Computed values

| crystal | space group | case | theory | remark | result |
|---|---|---|---|---|---|
| CH3C(CH)CHC(C)CH2* + O* → CH3C(C)CHC(C)CH2* + OH* step on the (10-15) surface of Ru | - | - | optB88-vdW//rev-vdW-DF2 | the same calculation in rev-vdW-DF2 missed its lab check; a much lower path may exist | energy barrier measured from the isolated adsorbed reactants 1.97 eV |
| reaction MoO2(CH3C(O)CC(CH3)O)(acac)* → MoO2(acac)* + CH3C(O)CC(CH3)O* on Mo(110) | - | acac: acetylacetonate | harmonic transition-state theory on optB88-vdW//rev-vdW-DF2 | the same calculation in rev-vdW-DF2 missed its lab check on barriers; close to its periodic image, so may depend on the cell's size; the barrier may be too low, as DFT didn't follow the whole path; the barrier may be far too high, as the path may not begin at the reactant's lowest pose | log10 of the forward rate constant in s⁻¹ at 200 °C 6.7; log10 of the forward rate constant in s⁻¹ at 300 °C 7.9; log10 of the forward rate constant in s⁻¹ at 400 °C 8.8 |
| zinc-blende ZnS(110), with one H2S for each top Zn, a third of them split into SH and H | - | Hf atom (in Cl3Hf; bonded to 3 Cl, and to 3 S of the surface) of the adsorbed product of the step S-H* + HfCl4 → S-HfCl3* + HCl, adsorbate coverage of 0.82 per nm² | r2SCAN on r2SCAN+rVV10 geometries | the surface is metastable, as it has a lower form; the product may have lower forms; less sure, as electrons probably drifted into a level that the hole pulls down | Q_Bader of Hf (final state, incl. core-hole charge) 2.25 e; ΔN_Bader of the adsorbate (core-hole state minus ground state, overestimates charge transfer) 0.55 |
| aluminum nitride (AlN) | - | Au-for-Al substitution (AuAl), minimum-energy configuration at every charge state | HSE | not checked against measurements | hydrostatic strain-induced shift in formation energy for charge state q = 0 at ΔV/V = -1.5% 182 meV; hydrostatic strain-induced shift in formation energy for charge state q = 0 at ΔV/V = +1.5% -178 meV; change in defect formation energy at +2% biaxial strain in the (001) plane for charge state 0 -386 meV; strain-induced shift in formation energy for the lowest-energy defect orientation, uniaxial stress along [100], -1% strain, q = 0 32 meV; strain-induced shift in formation energy for the lowest-energy defect orientation, uniaxial stress along [100], +1% strain, q = 0 -118 meV |
| WOF4* + B* → WOF3* + BF* step on the (110) surface of W | - | - | harmonic transition-state theory on RPBE//rev-vdW-DF2 | - | 200 °C forward rate constant per site at unit coverages, log10(k/s⁻¹) 5.0; 300 °C forward rate constant per site at unit coverages, log10(k/s⁻¹) 6.5; 400 °C forward rate constant per site at unit coverages, log10(k/s⁻¹) 7.5; log10 of the reverse rate constant in s⁻¹ at 300 °C, per site at unit coverages -6.1 |
| reaction Rh(C2H4)2(Cp)* + O* → Rh(C2H4)2* + cyclo[CH(O)CHCHCHCH]* on Rh(211) | - | - | rev-vdW-DF2 | this method puts whole depositions too far uphill; a pose with a barely broken bond is lower | ΔE of reaction with adsorbates at infinite separation -0.73 eV |
| gas-phase reaction SiH3(NMe2) + HF → SiH2F(NMe2) + H2 | - | - | r2SCAN-D4//PBE0-D3(BJ) | not checked against measurements; the barrier from the reactants' complex may be much higher | ΔH^‡ at 298 K for one step, referenced to isolated reactants 81.7 kJ/mol |
| disilicon dinitride oxide (Si2N2O) | Cmc21, #36 | N-site vacancy (VN), net spin moment: 1 μB for charge 0, 0 μB for charge -1 | r²SCAN | the same atoms are lower as another defect; such energies were too low in their lab check | vertical optical emission energy, conduction band to defect, charge 0 before capture 1.33 eV; E_opt (vertical), electron photoionization to the conduction band from charge -1 3.80 eV; vertical emission energy for radiative capture of a hole by the defect in charge state -1 1.83 eV; Franck-Condon photoionization energy for hole release from charge 0 4.30 eV |
| wurtzite GaN with La on 4.17% of the cation sites | - | stress-free, one quasi-random Ga46La2N48 cell, single domain | r²SCAN | not checked against measurements | C11 330 GPa; C12 129 GPa; C13 99 GPa; C33 363 GPa; C44 88 GPa |
| β-silicon nitride | - | Os-for-Si substitution (OsSi), total spin moment of 1 μB in the -1 charge state and 0 μB in the -2 charge state, with a metastable structure in the -1 charge state | r2SCAN + one-dimensional multiphonon theory with HSE06 coupling | one charge is never the lowest (negative U); the spin is unsure; from an extrapolated curve; other routes probably dominate; such values missed their lab check badly, and real capture can be far faster | direct multiphonon hole capture cross-section at 300 K, charge state -2 2.8e-15 cm² |
| the reaction SiF3I* → SiF3* + I* on Si-terminated IrSi(011) (axes b < a < c) | - | - | harmonic transition-state theory on r2SCAN+rVV10//rev-vdW-DF2 | the same calculation in rev-vdW-DF2 missed its lab check on barriers | log10 of the forward rate constant in s⁻¹ at 200 °C 8.0; log10 of the forward rate constant in s⁻¹ at 300 °C 8.8; log10 of the forward rate constant in s⁻¹ at 400 °C 9.3; log10 of the reverse rate constant in s⁻¹ at 300 °C, per site at unit coverages -7.6; log10 of the reaction probability per incident gas molecule at 300 °C -3.3 |
| amorphous In-Ga-Zn oxide (In:Ga:Zn = 2:3:1) | - | In atom (with a share of the trapped electrons; neighbours O at 2.10, 2.14, 2.25 and 2.41 Å; nearest metal Ga at 2.60 Å; 4.86 Å from the defect) at interstitial H (charge -1; as a hydroxyl; nearest metals Ga at 2.5 Å, In at 2.5 Å, Ga at 2.6 Å, Ga at 3.0 Å and Ga at 3.0 Å) | HSE06 ΔSCF on r2SCAN geometries | not checked against measurements; a learned potential made the glass; it may ionize in a larger cell; metals trap two of the electrons, and in HSE06 such forms are almost never as stable as charge +1; without the cell's charged background, about 0.2 eV higher per unit of positive charge | In 3d binding energy relative to the average for indium in the defect-free film -0.64 eV |
| gallium nitride (GaN) | - | complex of a F-for-N substitution and an As-for-N substitution (FN–AsN), defect charge of 0 | r²SCAN | - | Bader charge of one Ga atom 1.8 Å from the defect center 0.87 e; average Bader charge of 2 Ga atoms 2.5 Å from the defect center 1.67 e; Bader charge of one N atom 2.6 Å from the defect center -1.60 e; average Bader charge of 2 Ga atoms 2.7 Å from the defect center 1.41 e; average Bader charge of 2 N atoms 3.2 Å from the defect center -1.61 e; Bader charge of one N atom 3.3 Å from the defect center -1.60 e |
| Ba/Nb co-substituted HfO2 (monoclinic, P21/c) with cation fractions of 3.12% and 6.25%, respectively | - | zero pressure, one Hf29Nb2BaO64 SQS | HSE | - | ⟨ε^S⟩, static relative permittivity 19.4; minimum principal value of the static relative permittivity tensor at fixed strain 15.6; ε_2^S (static, ε_1^S ≤ ε_2^S ≤ ε_3^S, principal values) 20.3; ε_max^S (static, largest principal value) 22.2 |
| reaction Al(CH3CH(CH2)CH3)2(iPr-amd)* → Al(CH3CH(CH2)CH3)2* + iPr-amd* on Al/Ni-terminated NiAl(110) | - | iPr-amd: N,N'-diisopropylacetamidinate | RPBE//rev-vdW-DF2 | a much lower path may exist; only an estimate, as no saddle converged; the reactant is unbound in this method, so this means little | activation energy from the adsorbed reactant 2.62 eV |
| the gas-phase reaction GeCl4(AsH3) → GeCl4 + AsH3 | - | - | ωB97M-V//PBE0-D3(BJ) | not checked against measurements; a ligand is only loosely held | bond dissociation energy at 298 K (as an enthalpy) 3.9 kJ/mol; Gibbs free energy change of the reaction at 298 K and 1 bar -22 kJ/mol; Gibbs free energy change of the reaction at 500 K and 1 bar -44 kJ/mol; Gibbs free energy change of the reaction at 700 K and 1 bar -67 kJ/mol |
| free-standing (001) slab of polar orthorhombic (Pca21) ZrO2 with 6 cation layers | - | slab at -1.5% equibiaxial strain, polar axis along [001], coverage of 1 OH⁻ (positive face) and 1 H⁺ (negative face) per 26 Å² | r2SCAN on r2SCAN+rVV10 geometries | not checked against measurements; rough, as the bare film leaves this phase | H2O adsorption energy per pair of charges placed on the faces, relative to the clean slab (negative if exothermic) -0.757 eV |
| TiN(100) (clean surface) | - | bis(tert-butylimido)bis(dimethylamido)molybdenum adsorbed, A = 1.78 nm² per cell | RPBE//r2SCAN+rVV10 | not checked against measurements | non-dissociative adsorption energy (negative if bound) 0.49 eV |
| amorphous InGaZnO_x (In/Ga/Zn molar ratio 3/1/2) | - | Zn atom (bonded to 4 O; to 5 O without the defect; 2.66 Å from the defect) at an O vacancy holding one H (charge -1; as H on metal; the missing O was bonded to 2 In and 2 Zn; nearest metals In at 1.3 Å, In at 1.7 Å, In at 2.8 Å, Zn at 3.8 Å and Ga at 3.8 Å) | HSE06 on r2SCAN geometries | such values missed their lab check; a learned potential made the glass; metals trap two of the electrons, and in HSE06 such forms are almost never as stable as charge +1 | ⁶⁷Zn quadrupolar coupling constant C_Q -15.3 MHz |
| a-SiO2 surface, OH coverage 4.1 nm⁻² | - | etch step (*O)3Si(OH) + HF(g) + NH3(g) → (*O)3SiF + H2O(g) + NH3(g) (HF replacing OH, with NH3 as the proton's relay), at one SiO₄ unit with initial-state Si–O distances of 1.60, 1.63, 1.64 and 1.64 Å, lateral cell area 1.45 nm² | r2SCAN+rVV10 | one patch of a glass that a learned potential made; one site of one small amorphous model; the surface is metastable, as it has a lower form | length of the Si–F bond formed in the reaction, in the product geometry 1.59 Å |
| amorphous In-Ga-Zn oxide (In:Ga:Zn = 10:1:1) | - | O atom (bonded to 3 In and 1 Ga; 2.68 Å from the defect) at interstitial H (charge -1; as H on metal; nearest metals In at 1.8 Å, In at 2.0 Å, Ga at 3.2 Å, In at 3.3 Å and Zn at 3.5 Å) | HSE06 on r2SCAN geometries | such values missed their lab check; a learned potential made the glass; usually not the lowest form at this charge | C_Q (e²qQ/h) of ¹⁷O 3.09 MHz |
| Fe on W's site beside a vacancy of Se in free-standing monolayer 2H-WSe2 | - | - | r2SCAN+rVV10 + SOC | such values missed their lab check | (+/0) level relative to the valence band maximum -0.07 eV; (+/0) level's depth below the conduction band minimum 1.49 eV; (+1/0) transition level referenced to vacuum -5.16 eV; (0/-) level relative to the valence band maximum 0.91 eV; (0/-) level's depth below the conduction band minimum 0.51 eV; (0/-1) transition level referenced to vacuum -4.18 eV |
| complexation equilibrium [Ni(C6H4O2)(H2O)4](aq) + C6H4O2²⁻(aq) ⇌ [Ni(C6H4O2)2(H2O)2]²⁻(aq) + 2 H2O | - | ligand, in any protonation state: catecholate | PBE0-D3(BJ)/SMD//B3LYP-D4 with 12 explicit outer waters | the same calculation in ωB97M-V/SMD missed its lab check; the method's mean absolute error on like measurements is 2.2 log units | base-10 logarithm of the binding constant K at 25 °C 8.0 |
| gas-phase dissociative electron attachment e⁻ + LaH(OMe)2 → LaH(OMe)⁻ + OCH3 | - | - | CCSD(T)//ωB97X-D3(BJ) | not checked against measurements | minimum energy thermochemically required for the reaction at 0 K 3.98 eV |
| amorphous InGaZnO_x (In/Ga/Zn molar ratio 1/1/2) | - | O atom (bonded to 1 In, 1 Ga and 2 Zn; 3.02 Å from the defect) at an O vacancy holding one H (charge -1; as H on metal; the missing O was bonded to 1 In, 1 Ga and 2 Zn; nearest metals Zn at 1.9 Å, Zn at 1.9 Å, In at 2.5 Å, Ga at 2.9 Å and In at 3.4 Å) | HSE06 on r2SCAN geometries | such values missed their lab check; a learned potential made the glass; it may ionize in a larger cell; metals trap two of the electrons, and in HSE06 such forms are almost never as stable as charge +1; includes a lasting rearrangement of the glass | C_Q (e²qQ/h) of ¹⁷O 3.55 MHz |
| glassy GeO2 | - | reaction Ge-O + H2O → Ge-OH + H-O of one molecule with one Ge-O bond, breaking one 1.77 Å bond picked so that both TS and product lie low in energy, where the target Ge has 4 bonds to O and the outgoing O has 2 to Ge meeting at 114° | r2SCAN+rVV10 | this method missed its lab check on reaction energies; a learned potential made the glass | energy of reaction from the separated gas molecule and glass, negative when energetically favored -0.90 eV |
| gas-phase reaction TiCp(OMe)3 + SiH4 → TiCpH(OMe)2 + SiH3(OMe) | - | - | PBE0-D3(BJ) | not checked against measurements; the saddle lies below the separated products | ΔH^‡ at 298 K for one step, referenced to isolated reactants 42.3 kJ/mol; entropy of activation at 298 K and 1 bar (elementary step, from separated reactants) -179 J/(mol K) |
| diamond (carbon) | - | interstitial Ag diffusion, path: the lowest for long-range travel, charge +1 | HSE | the same calculation in r2SCAN missed its lab check | migration volume ΔV_m = ∂E_m/∂P -0.5 Å³; biaxial strain sensitivity of the activation energy for migration, (001) plane, tension positive 26 meV/%; lowest (signed) strain coefficient of the migration energy among orientations, under uniaxial tension along [110] -276 meV/%; upper limit over orientations of the slope of hopping barrier versus tensile strain, uniaxial loading along [110] 284 meV/% |
| the gas-phase protolysis TiI4 + HCl → TiClI3 + HI | - | - | CCSD(T)//ωB97X-D3(BJ) | the same calculation in ωB97M-V missed its lab check on transition metals' reaction enthalpies | enthalpy change from reactants to products at 298 K -1.6 kJ/mol |
| amorphous In-Ga-Zn oxide (In:Ga:Zn = 1:2:1) | - | O vacancy (charge +1; the missing O was bonded to 3 Ga; nearest metals Ga at 1.8 Å, Ga at 1.9 Å, Ga at 2.1 Å, Zn at 2.7 Å and Ga at 3.6 Å) | r²SCAN | not checked against measurements; a learned potential made the glass; this form is never the stable one in HSE06 | standard deviation of the full EPR spectrum due to In, Ga and H hyperfine splittings 109.0 mT; square root of the second central moment of the full EPR spectrum due to In, Ga and H hyperfine interactions without the nucleus contributing most 7.9 mT; spin participation ratio (as a fraction of a cell of about 170 atoms) 0.030 |
| O vacancy in the vicinity of the a-InGaZnO4/a-SiO2 interface | - | 5.9 Å into the amorphous SiO2 from interface 2, total charge 0, reaction: Si-Si + H2O → Si-OH + H-Si | HSE | one path at one site in one model; not checked against measurements | forward activation energy 1.96 eV; E_a,rev 1.82 eV; E_FS − E_IS 0.14 eV |
| Ti2AlC | P63/mmc, #194 | interstitial O diffusion, slowest axis ∥ [001] | r2SCAN+rVV10 + harmonic transition-state theory on rescaled r2SCAN geometries and vibrations | not checked against measurements; one saddle of the network is mostly a move of host atoms, with an assumed prefactor; reaching this path from the most stable site may cost more | log₁₀ D (D in m²/s) at 100 °C -67.6; log₁₀ D (D in m²/s) at 400 °C -40.0; log₁₀ D (D in m²/s) at 800 °C -27.2; apparent activation energy of the diffusion coefficient at 400 °C 4.58 eV; log₁₀[D₀/(m² s⁻¹)] at 400 °C -5.7 |